We ran PET-OMat-S (machine-learned potential) on Si substituting for In (site 3 of 4) in In4GaAlAs6 in P3m1 (1 in 12) and found that its substitution energy is 0.61 eV.

We ran r2SCAN on P replacing N in B1 ZrN (1 in 16) (remark: doubtful) and found that its substitution energy is 3.26 eV.

When Ga replacing Sn in kesterite-type Cu$_{2}$ZnSnS$_{4}$ (1 in 4) is calculated with PBEsol, the substitution energy is -0.67 eV.

When Ge substituting for In (next to 3 P and 1 Sb) in In4P2AsSb in R3m (1 in 16) is calculated with PBE, the substitution energy is 1.11 eV.

We ran r2SCAN on Cu replacing Ni (site 2 of 2) in Fe$_{2}$CoNi$_{3}$B$_{6}$ in Amm2, no. 38 (1 in 6) (remark: doubtful: it includes the strain energy of another functional's geometry) and found that its substitution energy is 1.23 eV.

When Nb replacing Ta (8-fold site) in Ta$_{2}$Se in P4/nmm, no. 129 (1 in 16) is calculated with r2SCAN+D3(BJ), the substitution energy is -0.29 eV.

We ran r2SCAN on Se replacing S in ullmannite (NiSbS) (1 in 8) (remark: doubtful: it includes the strain energy of another functional's geometry) and found that its substitution energy is 0.21 eV.

We ran SevenNet-l3i5 (machine-learned potential) on Ge replacing Si in Ti$_{3}$C$_{2}$Si MAX phase (1 in 8) and found that its substitution energy is -0.10 eV.

When Ta substituting for Mo (site 3 of 4) in Mo4S5Se3 in P3m1 (1 in 12) is calculated with PBE+D3(BJ), the substitution energy is -0.68 eV.

We ran PBEsol on Sn replacing Ga in α-Ga$_{2}$O$_{3}$ (1 in 16) and found that its substitution energy is 2.43 eV.

When Sb substituting for Si (4-fold site) in Si3Se2O4 in C2 (1 in 9) is calculated with PBE+D3(BJ) (remark: doubtful: it includes the strain energy of another functional's geometry), the substitution energy is 2.70 eV.

When W substituting for Hf in Ta2Hf2CN3 in P-6m2 (1 in 8) is calculated with PET-MAD-S 1.6 (machine-learned potential), the substitution energy is 3.38 eV.

We ran PBEsol on P replacing C in Ti$_{2}$CO in R$\bar{3}$m, no. 166 (1 in 7) and found that its substitution energy is 2.01 eV.

When C replacing N (next to 3 Ga and 3 Sc) in Sc$_{3}$Ga$_{2}$N$_{5}$ in C2/m, no. 12 (1 in 15) is calculated with PBEsol, the substitution energy is 3.60 eV.

We ran PBEsol on Al substituting for Zn (site 4 of 5) in Zn5S4Se in Cm (1 in 15) and found that its substitution energy is 1.12 eV.

When O substituting for N (next to 2 Ge and 1 Si) in Ge3Si3N8 in P-6 (1 in 16) is calculated with r2SCAN (remark: doubtful: it includes the strain energy of another functional's geometry), the substitution energy is 0.15 eV.